According to transition-state theory on rev-vdW-DF2//r2SCAN+rVV10, the reaction C4H10O3P* + H2O → BuPO3H2 + OH* at a full inhibitor layer of butylphosphonic acid (bound by BuPO3H2 + OH* → PC4H10O3* + H2O; 0.7 per nm²) on model SiOCH: methylated a-SiO₂, 2.8 Si-CH₃ nm⁻², 1.4 OH nm⁻² (1.45 nm² cell, gas at 10 Pa) (remark: r2SCAN+rVV10 missed its lab check on layers' densities and losses; one patch of a glass that a learned potential made; the products lie above the transition state; the saddle covers only an earlier part of the step; the slab may have a lower form) has an Ea(from adsorbed state, 250 °C) in the Arrhenius rate law of 0.62 eV, a common logarithm of the forward reaction rate coefficient (per second, from the adsorbed state) at 250 °C of 6.0 and a decadic logarithm of the reaction probability per incident molecule at 250 °C of -5.6.